compound & symmetry & case & theory & result \\
\hline
Janus SnSSe & - & ε_biax = +0.8% in the (0001) plane & PBE+D3(BJ) & volume 24 Å3/atom \\
AlBAs2 & R3m, rhombohedral & - & GW (G0W0@PBE) & calculated band gap 1.0 eV \\